First-principles data

compound; system; method; remark; result
Hf0.5Zr0.5O2:Al,Ga (P21/c monoclinic), Al on 3.12% and Ga on 3.12% of cation sites, compensating vacancies on 1.56% of O sites; stress-free, Hf15Zr15AlGaO63 SQS supercell, one configuration; r²SCAN+rVV10; -; "monoclinic angle 99.2 degrees; cell volume normalized per cation site 34.44 Å3"
2H-MoSe2 (space group P63/mmc) doped with 2.0×10²¹ cm⁻³ bromine occupying 6.25% of the selenium sites; layered bulk, periodic dopants (q = 0), undoped r2SCAN+rVV10 cell, w/o SOC; HSE06 on r²SCAN+rVV10 geometries; not checked against measurements; calculated host E_g without dopants 1.388 eV
antipolar orthorhombic (Pbca) HfO2 with Al on 12.5% of the cation sites and compensating vacancies on 3.12% of the O sites, with the dopants clustered on neighbouring sites; stress-free, Hf28Al4O62 cell; r²SCAN+rVV10; not checked against measurements; energy relative to the polar orthorhombic Pca2_1 phase -15.1 meV per formula unit
β-Si3N4(0001) with surface group densities of 6.0 nm⁻² (OH) and 6.0 nm⁻² (NH); reaction O-H* + HfCp(OMe)3 → O-Hf(C5H5)(OMe)2* + MeOH (HfCp(OMe)3 = (cyclopentadienyl)trimethoxohafnium), in-plane cell area 1.50 nm²; optB88-vdW//r²SCAN+rVV10; "r2SCAN+rVV10 missed its lab check on barriers; the slab has a lower form"; "barrier height measured from the adsorbed state 0.30 eV; E_TS relative to the separated reactants -1.04 eV"
homogeneous gas-phase silylation step Zn(C2H5)2 + SiH2Cl2 → Zn(SiHCl2)(C2H5) + C2H6; -; ωB97X-D3(BJ); -; "entropy change from separated reactants to the transition state on the singlet potential energy surface at 298 K and 1 bar -164.6 J/(mol K); zero-point vibrational energy contribution to the enthalpy of activation from separated reactants along the singlet path -6.0 kJ mol⁻¹"
clean Ru(0001); reaction Hf(OtBu)4 → Hf(OtBu)3* + OtBu* (Hf(OtBu)4 = tetrakis(tert-butoxo)hafnium), supercell area 1.57 nm², p_gas = 10 Pa; transition-state theory on r²SCAN+rVV10; "this method missed its lab check on sticking probabilities; a lower path may exist; crowded by its periodic images; the saddle may be that of another motion"; "log10 of the pre-exponential factor for the reaction from the adsorbed state in s⁻¹ at 250 °C 13.6; log10 k_fwd (k_fwd in s⁻¹, adsorbed reactant) at 250 °C 9.2"
amorphous SiO2 surface with OH at an areal density of 4.1 nm⁻²; "C atom (in CH3; bonded to 3 H, and to Si of the surface) of reacted AlMe2(OiPr) (split into C4H10AlO (on O) and CH3 (on Si)), 0.69 nm⁻² coverage"; r²SCAN ΔSCF on r²SCAN+rVV10 geometries; "not checked against measurements; one small patch, and a learned potential made the glass; the surface is metastable, as it has a lower form; other products may be lower"; "C 1s XPS chemical shift vs. gas-phase DMAI (its C bonded to 3 H and Al) 0.63 eV; initial-state part of the C 1s shift (relative to C bonded to 3 H and Al in gaseous AlMe2(OiPr)) 1.70 eV; final-state (screening) part of the C 1s shift (relative to C bonded to 3 H and Al in gaseous AlMe2(OiPr)) -1.07 eV"
gas-phase reaction Ga(NMe2)3 + HF → GaF(NMe2)2 + HNMe2; -; ωB97M-V//PBE0-D3(BJ); "not checked against measurements; the reactants first form a complex; the barrier from the reactants' complex may be much higher"; "one-step enthalpic barrier at 298 K, measured from the isolated reactants -44.2 kJ mol⁻¹; single-step activation free energy from separated reactants at 298 K and 1 bar -3 kJ mol⁻¹; single-step activation free energy from separated reactants at 500 K and 1 bar 26 kJ mol⁻¹; single-step activation free energy from separated reactants at 700 K and 1 bar 55 kJ mol⁻¹"
single Pd atom on freestanding h-BN monolayer with a 21.8° tilt grain boundary of pentagon-heptagon (5-7) pairs containing N-N bonds; adatom binding site reached from the lower side; r²SCAN+rVV10; this method missed its lab check; z coordinate relative to the sheet's mid-plane -2.05 Å
reaction of adsorbed Al(CH3) with adsorbed H to give adsorbed Al and adsorbed CH4 on the Al/Ni-terminated (110) surface of NiAl; -; r²SCAN+rVV10//rev-vdW-DF2; the same calculation in rev-vdW-DF2 missed its lab check; transition-state energy relative to the separately adsorbed reactants 2.02 eV
amorphous InGaZnO_x (In/Ga/Zn molar ratio 10/1/1); "In atom (neighbours O at 2.08, 2.13, 2.13 and 2.13 Å; H at 1.83 Å; nearest metal In at 3.07 Å; 1.83 Å from the defect) at an O vacancy holding one H (charge +1; as H on metal; the missing O was bonded to 3 In; nearest metals In at 2.0 Å, In at 2.3 Å, In at 2.4 Å, In at 3.1 Å and In at 3.6 Å)"; r²SCAN; "not checked against measurements; a learned potential made the glass; without the cell's charged background, about 0.2 eV higher per unit of positive charge; with the core hole its sign may differ"; "initial-state In 1s core-level binding energy shift relative to the In average in the defect-free film 0.32 eV; In 1s binding energy shift in the initial-state approximation, relative to the same atom without the defect 0.28 eV"
amorphous InGaZnO_x (In/Ga/Zn molar ratio 2/2/1); Ga atom (bonded to 4 O at 1.81 to 1.87 Å) (the higher in coupling of 2 such), defect-free quenched configuration #8; r²SCAN with semicore states; "such values missed their lab check; a learned potential made the glass"; ⁷¹Ga QCC (C_Q) 18.5 MHz